DFT results

When Ge$_6$SnSe$_8$ [R-3] is calculated with rev-vdW-DF2, the volume is 25.8 A^3/atom.
When RhCaBr$_6$ [R-3] is calculated with r2SCAN, the volume is 28.4 A^3/atom.
When Ca4Ag3Ge [R-3m] (at 3 GPa) is calculated with PBEsol, the volume is 22.4 A^3/atom.
We ran MACE-MPA-0 (machine-learned potential) on Ru$_5$Co$_3$Ni$_2$ [Amm2] (Amm2 order with 40% unlike pairs) and found that its volume is 12.6 A^3/atom.
We ran PBEsol on Ti$_2$RuO$_6$ [P312] (+0.75% biaxial strain in the (0001) plane) and found that its volume is 10.3 A^3/atom.
When SnPb$_5$Se$_3$S$_3$ [P4/mmm] is calculated with rev-vdW-DF2, the volume is 27.6 A^3/atom.
When Pb$_4$GeSTe$_4$ [I4mm] is calculated with r2SCAN, the volume is 32.9 A^3/atom.
When Sn$_4$Mn$_4$YLa$_2$ [Immm] is calculated with r2SCAN (remark: not the ground state), the volume is 24.2 A^3/atom.